First-principles data

- Pt2NiCu3, (001) film, about 11 Å thick (on the ordered crystal's own axes), with Fe for the outermost Cu: HSE06 hybrid DFT (remark: doubtful) work function φ 4.69 eV
- CuPt2Ti in P4/mmm, (1 1 0) facet, thickness t = 4.6 Å: optB88-vdW work function φ 4.97 eV
- Ca2Pd2Ag in Immm, (100) surface, 8.9 Å film: HSE06 hybrid DFT work function φ 3.13 eV
- La4Ga2Al in R-3m, (10-11) surface, 13.3 Å film: HSE06 hybrid DFT work function φ 2.68 eV
- CuTe4Y5 in I4/m, (1 1 0) facet, thickness t = 6.7 Å: DFT (PBEsol) work function φ 3.50 eV
- MgRuGa in Amm2, (100) surface, 6.3 Å film: HISS work function φ 4.35 eV
- Mg3Y4Bi in R-3m, (11-20) surface, 10.6 Å film: HSE06 hybrid DFT work function φ 3.63 eV
- As2Ni8Sn in P-1, (1 0 0) facet, thickness t = 12.3 Å: DFT (PBEsol) work function φ 4.79 eV